First-principles data

When a Zn atom (bonded to 4 O; 2.77 Å from the defect) at interstitial H (charge +1; as a hydroxyl; nearest metals Zn at 2.3 Å, Zn at 2.5 Å, Zn at 2.5 Å, Zn at 2.5 Å and In at 2.6 Å) in amorphous indium zinc oxide with an atomic In:Zn ratio of 1:3 is calculated with LAK on r²SCAN geometries (remark: such values missed their lab check; a learned potential made the glass), the C_Q(⁶⁷Zn) is 5.2 MHz.
We ran LAK on r²SCAN geometries on a Zn atom (neighbours O at 1.96, 2.04, 2.04 and 2.05 Å; nearest metal In at 3.07 Å; 2.5 Å from the defect) at interstitial H (charge +1; as a hydroxyl; nearest metals Zn at 2.5 Å, Zn at 2.5 Å, Zn at 2.6 Å, In at 2.7 Å and In at 3.2 Å) in amorphous phase of In-Ga-Zn-O with 2:1:3 cation stoichiometry (remark: such values missed their lab check; a learned potential made the glass; includes a lasting rearrangement of the glass) and found that its C_Q(⁶⁷Zn) is -15.7 MHz and its quadrupole asymmetry parameter η is 0.53.
We ran HSE06 on r²SCAN geometries on a Zn atom (bonded to 4 O; 3.50 Å from the defect) at interstitial H (charge -1; as a hydroxyl; nearest metals Zn at 2.5 Å, Ga at 2.5 Å, Zn at 2.6 Å, Ga at 2.7 Å and Zn at 2.8 Å) in amorphous gallium zinc oxide with an atomic Ga:Zn ratio of 1:2 (remark: such values missed their lab check; a learned potential made the glass; it may ionize in a larger cell; metals trap two of the electrons, and in HSE06 such forms are almost never as stable as charge +1) and found that its C_Q(⁶⁷Zn) is 18.4 MHz.
We ran HSE06 on r²SCAN geometries on a Zn atom (bonded to 3 O; to 4 O without the defect; 2.71 Å from the defect) at an O vacancy (charge 0; the missing O was bonded to 1 In and 3 Zn; nearest metals Zn at 1.7 Å, In at 2.4 Å, Zn at 2.4 Å, Zn at 2.7 Å and Zn at 3.0 Å) in amorphous In-Zn oxide (In:Zn = 1:2) (remark: such values missed their lab check; a learned potential made the glass) and found that its C_Q(⁶⁷Zn) is 55.0 MHz.
We ran HSE06 on r²SCAN geometries on a Zn atom (bonded to 4 O at 1.94 to 2.00 Å) (the 3rd highest in coupling of 3 such) in amorphous gallium zinc oxide with an atomic Ga:Zn ratio of 1:5 (defect-free, melt-quenched sample 7) (remark: such values missed their lab check; a learned potential made the glass) and found that its C_Q(⁶⁷Zn) is -11.7 MHz.
When a Zn atom (bonded to 4 O at 1.89 to 2.02 Å) (the lower in coupling of 2 such) in amorphous phase of In-Ga-Zn-O with 2:3:1 cation stoichiometry (defect-free, melt-quenched sample 6) is calculated with HSE06 on r²SCAN geometries (remark: such values missed their lab check; a learned potential made the glass; the sign means little, as η is near 1), the C_Q(⁶⁷Zn) is 14.9 MHz.
When a Zn atom (bonded to 4 O; 3.59 Å from the defect) at interstitial H (charge +1; as a hydroxyl; nearest metals Ga at 2.4 Å, Zn at 2.6 Å, Ga at 2.7 Å, Ga at 2.9 Å and Zn at 3.0 Å) in amorphous phase of In-Ga-Zn-O with 1:3:2 cation stoichiometry is calculated with LAK on r²SCAN geometries (remark: such values missed their lab check; a learned potential made the glass), the C_Q(⁶⁷Zn) is -23.4 MHz.
When a Zn atom (with a share of the trapped electrons; neighbours O at 1.91 and 1.96 Å; nearest metal Ga at 2.32 Å; 1.83 Å from the defect) at an O vacancy holding one H (charge -1; as H on metal; the missing O was bonded to 2 Ga and 1 Zn; nearest metals Ga at 1.4 Å, Zn at 1.8 Å, Ga at 2.2 Å, Ga at 3.1 Å and Ga at 3.2 Å) in amorphous gallium zinc oxide with an atomic Ga:Zn ratio of 2:1 is calculated with LAK on r²SCAN geometries (remark: such values missed their lab check; a learned potential made the glass; metals trap two of the electrons), the C_Q(⁶⁷Zn) is 45.3 MHz and the quadrupole asymmetry parameter η is 0.53.
When a Zn atom (bonded to 4 O; 3.26 Å from the defect) at interstitial H (charge -1; as H on metal; nearest metals In at 1.8 Å, In at 2.0 Å, Zn at 2.4 Å, Zn at 2.7 Å and In at 3.2 Å) in amorphous phase of In-Ga-Zn-O with 2:1:2 cation stoichiometry is calculated with LAK on r²SCAN geometries (remark: such values missed their lab check; a learned potential made the glass; usually not the lowest form at this charge), the C_Q(⁶⁷Zn) is -10.1 MHz.
We ran LAK on r²SCAN geometries on a Zn atom (bonded to 4 O; 3.82 Å from the defect) at interstitial H (charge -1; as a hydroxyl; nearest metals Zn at 2.5 Å, Zn at 2.6 Å, In at 2.7 Å, In at 2.8 Å and In at 2.9 Å) in amorphous indium zinc oxide with an atomic In:Zn ratio of 2:1 (remark: such values missed their lab check; a learned potential made the glass; metals trap two of the electrons, and in HSE06 such forms are almost never as stable as charge +1; includes a lasting rearrangement of the glass) and found that its C_Q(⁶⁷Zn) is -24.0 MHz.
When a Zn atom (neighbours O at 1.96, 1.99, 2.04 and 2.43 Å; H at 1.60 Å; nearest metal Ga at 2.91 Å; 1.6 Å from the defect) at an O vacancy holding one H (charge -1; as H on metal; the missing O was bonded to 2 In and 2 Zn; nearest metals Zn at 1.7 Å, Zn at 1.9 Å, In at 2.4 Å, Zn at 2.5 Å and Ga at 3.2 Å) in amorphous phase of In-Ga-Zn-O with 3:1:1 cation stoichiometry is calculated with LAK on r²SCAN geometries (remark: such values missed their lab check; a learned potential made the glass; it may ionize in a larger cell; metals trap two of the electrons, and in HSE06 such forms are almost never as stable as charge +1; includes a lasting rearrangement of the glass), the C_Q(⁶⁷Zn) is 18.9 MHz and the quadrupole asymmetry parameter η is 0.34.
We ran HSE06 on r²SCAN geometries on a Zn atom (bonded to 4 O; 2.07 Å from the defect) at an O vacancy (charge 0; the missing O was bonded to 4 Zn; nearest metals Zn at 1.6 Å, Zn at 1.6 Å, Zn at 1.7 Å, Zn at 2.1 Å and Ga at 3.5 Å) in amorphous phase of In-Ga-Zn-O with 5:1:6 cation stoichiometry (remark: such values missed their lab check; a learned potential made the glass) and found that its C_Q(⁶⁷Zn) is 31.7 MHz.
When a Zn atom (bonded to 4 O; 4.00 Å from the defect) at an O vacancy holding two H (charge +2; as one H on metal and a hydroxyl; the missing O was bonded to 2 In and 2 Zn; nearest metals Zn at 1.9 Å, Zn at 1.9 Å, In at 2.6 Å, In at 2.9 Å and Zn at 3.3 Å) in amorphous indium zinc oxide with an atomic In:Zn ratio of 1:5 is calculated with r²SCAN (remark: such values missed their lab check; a learned potential made the glass), the C_Q(⁶⁷Zn) is -21.0 MHz and the quadrupole asymmetry parameter η is 0.40.
We ran r²SCAN on a Zn atom (bonded to 4 O; 3.40 Å from the defect) at interstitial H (charge +1; as a hydroxyl; nearest metals Zn at 2.3 Å, Ga at 2.5 Å, Ga at 2.6 Å, Zn at 2.7 Å and Ga at 3.1 Å) in amorphous phase of In-Ga-Zn-O with 1:3:6 cation stoichiometry (remark: such values missed their lab check; a learned potential made the glass) and found that its C_Q(⁶⁷Zn) is 18.8 MHz and its quadrupole asymmetry parameter η is 0.61.
We ran HSE06 on r²SCAN geometries on a Zn atom (bonded to 4 O; 3.06 Å from the defect) at an O vacancy (charge +2; the missing O was bonded to 2 Ga and 1 Zn; nearest metals Zn at 2.6 Å, Ga at 2.9 Å, Ga at 3.0 Å, Zn at 3.1 Å and Zn at 3.2 Å) in amorphous phase of In-Ga-Zn-O with 1:1:2 cation stoichiometry (remark: such values missed their lab check; a learned potential made the glass; includes a lasting rearrangement of the glass) and found that its C_Q(⁶⁷Zn) is -15.4 MHz.
We ran r²SCAN on a Zn atom (bonded to 4 O; 3.85 Å from the defect) at an O vacancy (charge 0; the missing O was bonded to 3 In and 1 Zn; nearest metals In at 1.9 Å, In at 2.2 Å, Zn at 2.5 Å, In at 2.6 Å and Ga at 3.2 Å) in amorphous In-Ga-Zn oxide (In:Ga:Zn = 4:1:1) (remark: such values missed their lab check; a learned potential made the glass) and found that its C_Q(⁶⁷Zn) is -30.7 MHz and its quadrupole asymmetry parameter η is 0.66.
We ran r²SCAN on a Zn atom (bonded to 4 O; 3.99 Å from the defect) at an O vacancy (charge 0; the missing O was bonded to 3 Zn; nearest metals Zn at 1.6 Å, Zn at 1.7 Å, Zn at 2.1 Å, Zn at 3.0 Å and Zn at 3.0 Å) in amorphous In-Ga-Zn oxide (In:Ga:Zn = 1:1:4) (remark: such values missed their lab check; a learned potential made the glass) and found that its C_Q(⁶⁷Zn) is -19.0 MHz and its quadrupole asymmetry parameter η is 0.53.
We ran r²SCAN on a Zn atom (bonded to 4 O; 3.74 Å from the defect) at an O vacancy (charge +2; the missing O was bonded to 1 In, 1 Ga and 1 Zn; nearest metals Ga at 2.2 Å, In at 2.5 Å, Zn at 2.6 Å, In at 3.1 Å and Ga at 3.5 Å) in amorphous phase of In-Ga-Zn-O with 3:2:1 cation stoichiometry (remark: such values missed their lab check; a learned potential made the glass) and found that its C_Q(⁶⁷Zn) is -25.0 MHz and its quadrupole asymmetry parameter η is 0.55.
We ran HSE06 on r²SCAN geometries on a Zn atom (bonded to 4 O at 1.87 to 2.11 Å) in amorphous phase of In-Ga-Zn-O with 1:4:1 cation stoichiometry (defect-free, melt-quenched sample 5) (remark: such values missed their lab check; a learned potential made the glass) and found that its C_Q(⁶⁷Zn) is -32.7 MHz.
We ran LAK on r²SCAN geometries on a Zn atom (bonded to 4 O; 1.99 Å from the defect) at an O vacancy (charge +2; the missing O was bonded to 1 In and 2 Zn; nearest metals Zn at 2.0 Å, Zn at 2.1 Å, In at 2.2 Å, Zn at 3.4 Å and Zn at 3.6 Å) in amorphous In-Zn oxide (In:Zn = 1:1) (remark: such values missed their lab check; a learned potential made the glass) and found that its C_Q(⁶⁷Zn) is 13.6 MHz.
We ran r²SCAN on a Zn atom (bonded to 5 O; to 4 O without the defect; 3.83 Å from the defect) at an O vacancy holding one H (charge -1; as H on metal; the missing O was bonded to 3 Ga; nearest metals Ga at 1.8 Å, Ga at 1.8 Å, Ga at 2.5 Å, Ga at 3.4 Å and Ga at 3.7 Å) in amorphous Ga-Zn oxide (Ga:Zn = 5:1) (remark: such values missed their lab check; a learned potential made the glass; metals trap two of the electrons) and found that its C_Q(⁶⁷Zn) is 18.2 MHz and its quadrupole asymmetry parameter η is 0.21.
When a Zn atom (bonded to 5 O at 1.98 to 2.10 Å) in amorphous In-Zn oxide (In:Zn = 5:1) (defect-free, quenched sample 5) is calculated with HSE06 on r²SCAN geometries (remark: such values missed their lab check; a learned potential made the glass), the C_Q(⁶⁷Zn) is 15.3 MHz.
We ran HSE06 on r²SCAN geometries on a Zn atom (bonded to 5 O at 1.92 to 2.32 Å) in amorphous gallium zinc oxide with an atomic Ga:Zn ratio of 1:1 (defect-free, melt-quenched sample 4) (remark: such values missed their lab check; a learned potential made the glass; the sign means little, as η is near 1) and found that its C_Q(⁶⁷Zn) is -19.7 MHz.
We ran LAK on r²SCAN geometries on a Zn atom (bonded to 5 O; 3.41 Å from the defect) at an O vacancy (charge +2; the missing O was bonded to 1 In, 1 Ga and 1 Zn; nearest metals Ga at 1.9 Å, Zn at 2.1 Å, In at 3.0 Å, In at 3.1 Å and In at 3.4 Å) in amorphous phase of In-Ga-Zn-O with 1:2:1 cation stoichiometry (remark: such values missed their lab check; a learned potential made the glass; the structure isn't a minimum in HSE06; includes a lasting rearrangement of the glass) and found that its C_Q(⁶⁷Zn) is -11.5 MHz.